- HfCl$_4$ adsorbed on α-quartz SiO$_2$(0001) with 9.7 × 10¹⁴ geminal silanols per cm², coverage 0.70 per nm², intact: ωB97M-V//r²SCAN+rVV10 (remark: the same calculation in r2SCAN+rVV10 missed its lab check) ΔE$_{ads}$ (negative means binding) -1.33 eV